Calculated properties

When a vacuum-separated HfO₂ (-101) slab containing 8 cation layers and constructed from the monoclinic structure (space group P21/c) (1 O replaced by NH on each surface per 35 Å² cell) is calculated with HSE06 on r2SCAN+rVV10 geometries (remark: not checked against measurements; sensitive to the arrangement of H; the k-mesh can miss a band edge), the ionisation energy (mean of both faces) is 6.20 eV, the electron affinity (mean of both faces) is 1.47 eV and the calculated band gap (counting any surface states) is 4.7 eV.
When a vacuum-separated Hf₀.₅Zr₀.₅O₂ (100) slab containing 6 cation layers and constructed from the monoclinic structure (space group P21/c) (alternating planes of hafnium and zirconium, subjected to a biaxial strain of -3%, pristine surfaces) is calculated with HSE06 on r2SCAN+rVV10 geometries (remark: not checked against measurements; the k-mesh can miss a band edge), the ionisation energy (mean of both faces) is 8.28 eV, the electron affinity (mean of both faces) is 2.87 eV and the calculated band gap (counting any surface states) is 5.4 eV.